Computed values

Within PBE0@PBE, a two-dimensional structure of β-GaSe (2 layers) is found to have an electron affinity of 3.3 eV. As measured, GaSe (phase not stated) has an electron affinity of 3.35 eV.